First-principles data

formula, symmetry, method, result
orthorhombic Au2CuAg5, #25, r2SCAN, density 12.38 g/cm³; mean distance to the nearest neighbour 2.801 Å; lattice constant a 2.907 Å; lattice constant b 5.831 Å; lattice constant c 7.884 Å; mean distance from Cu to its 11 nearest neighbours 2.808 Å
cubic InPdRhY, #216, r2SCAN, lattice constant a 6.680 Å; density 9.205 g/cm³; mean distance to the nearest neighbour 2.892 Å; shortest distance between two atoms 2.892 Å